{"formula": "non-crystalline SiO2 with 4.1 surface OH groups per square nanometer", "case": "bis(ethylbenzene)molybdenum adsorbed on a full inhibitor layer of butylphosphonic acid (bound by BuPO3H2 + OH* → PC4H10O3* + H2O; 3.4 per nm²), less one molecule per cell,, 1.45 nm² cell, gas at 10 Pa", "xc": "transition-state theory on HSE06-D3(BJ)//r2SCAN+rVV10", "remark": "not checked against measurements; a better pose may have been missed; one patch of a glass that a learned potential made; the slab has a lower form; with estimated vibrations", "log10 of the fractional coverage of physisorbed or chemisorbed intact molecules in equilibrium with the gas at 250 °C, not counting reactions": -6.4}
{"formula": "amorphous HfO2 with 6.7 OH per nm²", "case": "tetrakis(ethylmethylamido)hafnium adsorbed on a full inhibitor layer of (dimethylamino)trimethylsilane (bound by SiMe3(NMe2) + H* → SiC3H9* + C2H7N; 2.5 per nm²), less one molecule per cell,, 1.19 nm² cell, gas at 10 Pa", "xc": "transition-state theory on ωB97M-V//r2SCAN+rVV10", "remark": "not checked against measurements; crowded by its periodic images; one patch of a glass that a learned potential made; with estimated vibrations", "log10 of the fractional coverage of physisorbed or chemisorbed intact molecules in equilibrium with the gas at 250 °C, not counting reactions": -4.0}
{"formula": "W(110) (clean surface)", "case": "bis(cyclopentadienyl)dimethylhafnium adsorbed on a full inhibitor layer of butanal (bound by butanal → C4H7O* + ½ H2; 4.0 per nm²), less one molecule per cell,, 1.48 nm² cell, gas at 10 Pa", "xc": "transition-state theory on rev-vdW-DF2//r2SCAN+rVV10", "remark": "not checked against measurements; with estimated vibrations", "log10 of the fractional coverage of physisorbed or chemisorbed intact molecules in equilibrium with the gas at 250 °C, not counting reactions": -7.4}
{"formula": "hydroxylated monoclinic ZrO2(-111), with 4.5 bridging OH per nm²", "case": "dimethylbis(methylcyclopentadienyl)hafnium adsorbed, 1.33 nm² cell, gas at 10 Pa", "xc": "transition-state theory on ωB97M-V//r2SCAN+rVV10", "remark": "not checked against measurements", "log10 of the fractional coverage of physisorbed or chemisorbed intact molecules in equilibrium with the gas at 250 °C, not counting reactions": -2.9}
{"formula": "non-crystalline Al2O3 with 7.2 surface OH groups per square nanometer", "case": "Si2H6 adsorbed, 1.11 nm² cell, gas at 10 Pa", "xc": "transition-state theory on rev-vdW-DF2//r2SCAN+rVV10", "remark": "not checked against measurements; includes a surface proton's move; one patch of a glass that a learned potential made; the slab has a lower form", "log10 of the fractional coverage of physisorbed or chemisorbed intact molecules in equilibrium with the gas at 250 °C, not counting reactions": -7.3}
{"formula": "Ru(0001) (clean surface)", "case": "HfCl4 adsorbed on a full inhibitor layer of diethyl sulfide (bound by Et2S → C2H5S* + C2H5*; 2.5 per nm²), less one molecule per cell,, 1.57 nm² cell, gas at 10 Pa", "xc": "transition-state theory on optB88-vdW//r2SCAN+rVV10", "remark": "not checked against measurements; with estimated vibrations", "log10 of the fractional coverage of physisorbed or chemisorbed intact molecules in equilibrium with the gas at 250 °C, not counting reactions": 0.0}
{"formula": "non-crystalline TiO2 with 4.1 surface OH groups per square nanometer", "case": "TiCl4 adsorbed on a full inhibitor layer of aniline (bound by aniline + OH* → C6H6N* + H2O; 2.7 per nm²), less one molecule per cell,, 1.46 nm² cell, gas at 10 Pa", "xc": "transition-state theory on optB88-vdW//r2SCAN+rVV10", "remark": "not checked against measurements; one patch of a glass that a learned potential made; with estimated vibrations", "log10 of the fractional coverage of physisorbed or chemisorbed intact molecules in equilibrium with the gas at 250 °C, not counting reactions": 0.0}
{"formula": "non-crystalline Ta2O5 with 4.7 surface OH groups per square nanometer", "case": "HfCl4 adsorbed on a full inhibitor layer of acetic acid (bound by AcOH + OH* → C2H3O2* + H2O; 3.9 per nm²), 1.27 nm² cell, gas at 10 Pa", "xc": "transition-state theory on rev-vdW-DF2//r2SCAN+rVV10", "remark": "not checked against measurements; one patch of a glass that a learned potential made; the slab has a lower form; with estimated vibrations", "log10 of the fractional coverage of physisorbed or chemisorbed intact molecules in equilibrium with the gas at 250 °C, not counting reactions": 0.0}
{"formula": "bare (100) face of TiN", "case": "MoO2Cl2 adsorbed on a full inhibitor layer of pyrrole (bound by pyrrole → C4H4N* + ½ H2; 3.9 per nm²), 1.78 nm² cell, gas at 10 Pa", "xc": "transition-state theory on r2SCAN+rVV10", "remark": "not checked against measurements; the inhibitors move aside, over an unknown barrier; with estimated vibrations", "log10 of the fractional coverage of physisorbed or chemisorbed intact molecules in equilibrium with the gas at 400 °C, not counting reactions": 0.0}
{"formula": "Mo(110) (clean surface)", "case": "MoO2Cl2 adsorbed on a full inhibitor layer of trimethoxy(propyl)silane (bound by Si(nPr)(OMe)3 → SiC5H13O2* + CH2O* + ½ H2; 2.0 per nm²), less one molecule per cell,, 1.54 nm² cell, gas at 10 Pa", "xc": "transition-state theory on rev-vdW-DF2//r2SCAN+rVV10", "remark": "not checked against measurements; with estimated vibrations", "log10 of the fractional coverage of physisorbed or chemisorbed intact molecules in equilibrium with the gas at 400 °C, not counting reactions": 0.0}
{"formula": "amorphous Si3N4 with 4.3 NH2 and 4.3 NH per 100 Å² of surface", "case": "dicarbonyl(methylcyclopentadienyl)(nitrosyl)molybdenum adsorbed on a full inhibitor layer of acetylacetone (enol) (bound by Hacac + NH2* → C5H7O2* + NH3; 3.4 per nm²), less one molecule per cell,, 1.16 nm² cell, gas at 10 Pa", "xc": "transition-state theory on ωB97M-V//r2SCAN+rVV10", "remark": "not checked against measurements; one patch of a glass that a learned potential made; the slab has a lower form; with estimated vibrations", "log10 of the fractional coverage of physisorbed or chemisorbed intact molecules in equilibrium with the gas at 250 °C, not counting reactions": -5.8}
{"formula": "non-crystalline InGaZnO4 with 6.9 surface OH groups per square nanometer", "case": "MoO2Cl2 adsorbed on a full inhibitor layer of aniline (bound by aniline + OH* → C6H6N* + H2O; 4.3 per nm²), less one molecule per cell,, 1.16 nm² cell, gas at 10 Pa", "xc": "transition-state theory on HSE06-D3(BJ)//r2SCAN+rVV10", "remark": "not checked against measurements; one patch of a glass that a learned potential made; the slab has a lower form; with estimated vibrations", "log10 of the fractional coverage of physisorbed or chemisorbed intact molecules in equilibrium with the gas at 400 °C, not counting reactions": -4.7}